Computed values

| Formula | Space group | Functional | Result |
|---|---|---|---|
| SrCaMnP2O8(001) | P-1 | r²SCAN+U | surface energy per unit area 0.63 J m-2 |
| Al3Cu12Si(112) | P4/mmm | DFT-r2SCAN | surface energy per unit area 1.62 J m-2 |
| RhNbGe(012) | Pnma | DFT-r2SCAN | surface energy per unit area 2.20 J m-2 |
| Sn2Mg5Ba | P4/mmm | DFT-r2SCAN | ρ 3.61 g cm⁻³; E_compound − E_competing phases 114 meV atom⁻¹; cohesive energy 2.38 eV per atom; density of states at the Fermi energy 0.32 per eV per atom |